Simulation summary

DFT-PBEsol gives a (110)-oriented surface of ordered LaGa$_{0.8}$Al$_{0.2}$ in P4/mmm, #123 (10.5 Å film) a work function of 2.80 eV. DFT-r2SCAN predicts that a (10$\bar{1}$0)-oriented surface of Ag1 Au2 Ca3 In3 in P$\bar{6}$2m, #189 (13.7 Å film) has a work function of 3.15 eV. r²SCAN+rVV10 gives the (001) surface of ScZrGe in P4/nmm (22.5 Å film) a work function of 3.21 eV. DFT-HSE06 predicts that a (11$\bar{2}$0)-oriented surface of Ir2 Mg1 Zn6 in R$\bar{3}$m, #166 (14.6 Å film) has a work function of 3.85 eV. DFT (LDA) predicts that a (010)-oriented surface of Ir1 Nb2 Pd1 Si2 in Pmc2$_1$, #26 (7.3 Å film) has a work function of 4.55 eV. DFT-r2SCAN gives a (100)-oriented surface of Al2 Pd5 Y1 in I4/mmm, #139 (6.1 Å film) (remark: doubtful) a work function of 4.15 eV. DFT-PBEsol predicts that a (10$\bar{1}$0)-oriented surface of Bi2 Sr6 Zn1 in P$\bar{6}$2m, #189 (22.9 Å film) has a work function of 2.54 eV. HSE06+D3(BJ) gives a sheet of Hf2VSe3Te3 in Cm (1 layer) (remark: doubtful: this k-mesh is coarse for a metal) a work function of 5.63 eV. DFT-HSE06 gives a (10$\bar{1}$0)-oriented surface of Au1 Pd2 Rh1 Sc4 in R$\bar{3}$m, #166 (4.0 Å film) a work function of 3.23 eV. rev-vdW-DF2 gives a (11$\bar{2}$0)-oriented surface of Mo3 Ta4 in R3m, #160 (11.3 Å film) a work function of 4.99 eV. DFT (LDA) predicts that a (010)-oriented surface of Ag3 Li1 O6 Ru2 in C2/m, #12 (4.4 Å film) (remark: doubtful) has a work function of 5.61 eV. DFT (LDA) predicts that a (001)-oriented surface of Ag1 Ni1 O2 in C2/c, #15 (7.4 Å film) has a work function of 5.16 eV.